Simulation summary

| crystal | symmetry | system | functional | result |
|---|---|---|---|---|
| Cd₂ZnCl₆ | C2/m | - | optB88-vdW | V/N 23.1 Å³ per atom |
| SbAsV₂O₈ | P1 | in the unit cell of SbAsTa₂O₈ | PBEsol | mean NN distance 1.800 Å; ⟨d_NN⟩ (V site, 6-fold coordination) 1.947 Å |
| LiPO₂ | P3m1 | - | HSE06@PBE | calculated energy gap 2.32 eV |
| BaCo₂Bi₂O | P4/mmm | -2.25% biaxial (001) strain at constant perpendicular cell length | PBEsol | density of states within about 0.2 eV of the Fermi energy 1.043 states/eV per atom; spin polarization near the Fermi level -31.02 %; maximum local spin moment 1.212 μ_B |